{"compound": "Al₇NiRu₆", "space_group": "R3̄", "system": "germanium dopant on an aluminum site (next to 1 Ni and 7 Ru), on 1 of 14 sublattice sites", "method": "optB88-vdW", "density of states within about 0.4 eV of the Fermi energy [states/eV per atom]": 0.621}
{"compound": "Ba₈FeGa₃Se₄", "space_group": "Cm", "method": "PBEsol", "density of states within about 0.4 eV of the Fermi energy [states/eV per atom]": 0.692, "DOS spin polarization near E_F [%]": -14.93, "largest local spin magnetic moment μ_spin [μB]": 2.436, "Ba₂GaSe–Ba₂FeSe mixing energy (Cmcm endmembers as reference) [meV per atom]": 1.826}
{"compound": "monoclinic tantalum ditelluride", "space_group": "C2/m", "system": "iodine dopant on a tellurium site (site 2 of 3), on 1 of 18 sublattice sites", "method": "optB88-vdW", "remark": "doubtful: the cells may differ in a second way, such as a distortion that only some of them made, so their differences needn't come from the stated change", "density of states within about 0.4 eV of the Fermi energy [states/eV per atom]": 0.387}
{"compound": "CeGe₂Pd₂", "space_group": "I4/mmm", "system": "neutral germanium vacancy, 25-site supercell", "method": "LDA", "density of states within about 0.4 eV of the Fermi energy [states/eV per atom]": 2.321, "DOS spin polarization near E_F [%]": 37.68, "net spin magnetisation per cell [μB]": 2.85, "largest local spin magnetic moment μ_spin [μB]": 0.524}
{"compound": "Pt₃Rh", "space_group": "P4/mmm", "system": "palladium dopant on a platinum site (site 1 of 2), doped at 1 in 24, biaxially strained by +2.4% in the (001) plane", "method": "HSE06", "density of states within about 0.4 eV of the Fermi energy [states/eV per atom]": 1.177}
{"compound": "AuC₂Hf₄Zn", "space_group": "P6̄m2", "system": "neutral hafnium vacancy (site 1 of 2), 32-site supercell", "method": "PBEsol", "density of states within about 0.4 eV of the Fermi energy [states/eV per atom]": 0.601}
{"compound": "AlB₂Ni₂", "space_group": "P2/m", "method": "r2SCAN", "density of states within about 0.4 eV of the Fermi energy [states/eV per atom]": 0.238}
{"compound": "D022 vanadium trialuminide", "system": "rhodium dopant on an aluminum site (site 2 of 2), on 1 of 27 sublattice sites", "method": "r2SCAN", "density of states within about 0.4 eV of the Fermi energy [states/eV per atom]": 0.459}
{"compound": "LaYRu4", "space_group": "F-43m", "system": "Mn substituting for Ru, 1 in 16", "method": "PBEsol", "density of states within about 0.4 eV of the Fermi energy [states/eV per atom]": 1.266, "DOS spin polarization near E_F [%]": -0.75, "largest local spin magnetic moment μ_spin [μB]": 2.925}
{"compound": "rutile ruthenium(IV) oxide", "system": "rhodium dopant on a ruthenium site, on 1 of 8 sublattice sites", "method": "optB88-vdW", "density of states within about 0.4 eV of the Fermi energy [states/eV per atom]": 0.589}
{"compound": "N₄TiVZr", "space_group": "Cmc2₁", "method": "HSE06", "density of states within about 0.4 eV of the Fermi energy [states/eV per atom]": 0.100}
{"compound": "CSnTi₃", "space_group": "C2/m", "system": "vanadium dopant on a titanium site (site 2 of 2), on 1 of 18 sublattice sites", "method": "r2SCAN", "density of states within about 0.4 eV of the Fermi energy [states/eV per atom]": 0.883}
{"compound": "Ir₂NpSi₂", "space_group": "P4/nmm", "method": "TM", "remark": "not the ground state", "density of states within about 0.4 eV of the Fermi energy [states/eV per atom]": 1.019, "DOS spin polarization near E_F [%]": 50.32, "largest local spin magnetic moment μ_spin [μB]": 3.431}
{"compound": "B20 AlPd", "system": "cadmium dopant on a palladium site, on 1 of 32 sublattice sites", "method": "TM", "density of states within about 0.4 eV of the Fermi energy [states/eV per atom]": 0.206}
{"compound": "Rh₉W₂Zn", "space_group": "P4/mmm", "method": "r2SCAN", "density of states within about 0.4 eV of the Fermi energy [states/eV per atom]": 0.711}
{"compound": "Si₆TaV₂", "space_group": "C222", "system": "neutral tantalum vacancy, 36-site supercell", "method": "HSEsol", "density of states within about 0.4 eV of the Fermi energy [states/eV per atom]": 0.287}